DFT results

crystal	symmetry	case	theory	remark	result
Cr<sub>8</sub>Co	I4/mmm	(1 0 0) surface, 8.4 Å film	r2SCAN meta-GGA	doubtful	mean nearest-neighbour (NN) spacing 2.468 Å; height difference between the highest and lowest nuclei in the film 7.369 Å; smallest interatomic separation 2.430 Å
Ta<sub>3</sub>Nb<sub>4</sub>Rh	P4/mmm	(1 1 0) surface, 11.5 Å film	r2SCAN meta-GGA	-	mean nearest-neighbour (NN) spacing 2.745 Å; height difference between the highest and lowest nuclei in the film 9.277 Å; smallest interatomic separation 2.595 Å
NaSe	P63/mmc	(11-20) surface, 9.3 Å film	HSE06 hybrid DFT	-	mean nearest-neighbour (NN) spacing 2.657 Å; height difference between the highest and lowest nuclei in the film 6.836 Å; smallest interatomic separation 2.425 Å
FeCuO	P4/nmm	sheet, 2 layers	rVV10	not the ground state	mean nearest-neighbour (NN) spacing 2.141 Å; thickness d from the bottommost to the topmost atom 14.82 Å; mean layer spacing 8.488 Å
Ni<sub>8</sub>N	Fm-3m	(1 1 1) surface, 12.3 Å film	r2SCAN meta-GGA	-	mean nearest-neighbour (NN) spacing 1.991 Å; height difference between the highest and lowest nuclei in the film 10.29 Å; smallest interatomic separation 1.832 Å
Sc3Rh	Pnma	(100) surface, 9.8 Å film	r2SCAN meta-GGA	-	mean nearest-neighbour (NN) spacing 2.601 Å; height difference between the highest and lowest nuclei in the film 9.131 Å; smallest interatomic separation 2.476 Å
SrRuFeGe2	I-4m2, #119	(100) surface, film thickness 6.1 Å	r2SCAN meta-GGA	-	mean nearest-neighbour (NN) spacing 2.574 Å; height difference between the highest and lowest nuclei in the film 4.376 Å; smallest interatomic separation 2.376 Å
TiIr<sub>2</sub>In	P4/mmm	(1 1 0) surface, 10.5 Å film	r2SCAN meta-GGA	-	mean nearest-neighbour (NN) spacing 2.641 Å; height difference between the highest and lowest nuclei in the film 9.232 Å; smallest interatomic separation 2.499 Å
CaAu<sub>3</sub>Zn<sub>3</sub>	P6<sub>3</sub>/m	(0001) surface, 6.3 Å film	r2SCAN meta-GGA	-	mean nearest-neighbour (NN) spacing 2.614 Å; height difference between the highest and lowest nuclei in the film 5.437 Å; smallest interatomic separation 2.506 Å
TiAl<sub>5</sub>	C2/m	(0 1 0) surface, 4.3 Å film	r2SCAN meta-GGA	-	mean nearest-neighbour (NN) spacing 2.691 Å; height difference between the highest and lowest nuclei in the film 2.657 Å; smallest interatomic separation 2.654 Å
MnAuAg	I4mm	(1 0 0) surface, 6.6 Å film	DFT (PBEsol)	-	mean nearest-neighbour (NN) spacing 2.671 Å; height difference between the highest and lowest nuclei in the film 5.019 Å; smallest interatomic separation 2.627 Å
Zr<sub>4</sub>PtGa	I422	(1 0 0) surface, 13.3 Å film	r2SCAN meta-GGA	-	mean nearest-neighbour (NN) spacing 2.768 Å; height difference between the highest and lowest nuclei in the film 11.60 Å; smallest interatomic separation 2.680 Å
RhCu<sub>3</sub>Ga<sub>3</sub>	P6<sub>3</sub>/m	(0001) surface, 8.2 Å film	r2SCAN meta-GGA	-	mean nearest-neighbour (NN) spacing 2.549 Å; height difference between the highest and lowest nuclei in the film 6.697 Å; smallest interatomic separation 2.494 Å
Fe<sub>7</sub>Co	I4/mmm	(1 0 0) surface, 5.9 Å film	r2SCAN meta-GGA	-	mean nearest-neighbour (NN) spacing 2.437 Å; height difference between the highest and lowest nuclei in the film 4.103 Å; smallest interatomic separation 2.382 Å
Hf<sub>6</sub>N<sub>5</sub>	C2/m	(1 1 0) surface, 9.1 Å film	r2SCAN meta-GGA	-	mean nearest-neighbour (NN) spacing 2.156 Å; height difference between the highest and lowest nuclei in the film 8.145 Å; smallest interatomic separation 2.074 Å
Ba<sub>3</sub>Al<sub>2</sub>Ge<sub>2</sub>	Immm	(1 0 0) surface, 6.5 Å film	r2SCAN meta-GGA	-	mean nearest-neighbour (NN) spacing 2.902 Å; height difference between the highest and lowest nuclei in the film 4.682 Å; smallest interatomic separation 2.455 Å